First-principles data

Crystal & Symmetry & Case & Theory & Result \\
\hline
HfTi$_{2}$Se$_{6}$ (hafnium titanium selenide) & P-31m & P-31m order with 67% unlike pairs & r2SCAN+D3(BJ) & density of states within about 0.4 eV of the Fermi energy 0.238 states/eV per atom \\
Mo$_{6}$Co$_{7}$ intermetallic & R-3m & - & r2SCAN+rVV10 & density of states within about 0.4 eV of the Fermi energy 1.061 states/eV per atom; spin polarization P close to the Fermi level -20.44 %; maximum local spin moment 1.888 μB \\
W3GaC2 & P63/mmc & at 8 GPa & HSE06 & density of states within about 0.4 eV of the Fermi energy 0.465 states/eV per atom \\
PdNi7Si8 & Cm & +1% biaxial strain in the (010) plane & PBEsol & density of states within about 0.4 eV of the Fermi energy 0.292 states/eV per atom; strain energy per atom 1.267 meV per atom; mean in-plane stress σ$_{∥}$ (positive = tensile) 1.248 GPa \\
Y$_{2}$Co$_{6}$Al$_{3}$B (yttrium cobalt aluminum boride) & P-6m2 & -2% uniaxial strain along [0001] & PBEsol & density of states within about 0.4 eV of the Fermi energy 0.978 states/eV per atom; maximum local spin moment 0.000 μB; σ$_{uniaxial}$ (tensile > 0) -2.616 GPa \\
AgCu$_{8}$In$_{3}$ intermetallic & R3m & - & r²SCAN & density of states within about 0.4 eV of the Fermi energy 0.358 states/eV per atom \\
Nb10Pb7 & P-31m & - & optB86b-vdW & density of states within about 0.4 eV of the Fermi energy 0.669 states/eV per atom \\
Pd6PtGe4 & P3m1 & on the lattice of Ni6PtGe4 & PBEsol & density of states within about 0.4 eV of the Fermi energy 0.343 states/eV per atom \\
YRu$_{4}$Sn$_{6}$ intermetallic & I-42m & - & MS-B86bl & density of states within about 0.4 eV of the Fermi energy 0.585 states/eV per atom \\
Mg$_{2}$CdSnSe$_{4}$ (magnesium cadmium tin selenide) & C2 & - & r²SCAN & density of states within about 0.4 eV of the Fermi energy 0.058 states/eV per atom; ΔE relative to the Pmm2 configuration 4.637 meV per atom \\
Ti2MoCN2 & I4mm & at 8 GPa & r²SCAN & density of states within about 0.4 eV of the Fermi energy 0.411 states/eV per atom \\
RuRhNi$_{2}$Cu$_{8}$ intermetallic & I4/mmm & - & LDA & density of states within about 0.4 eV of the Fermi energy 0.919 states/eV per atom; maximum local spin moment 0.002 μB \\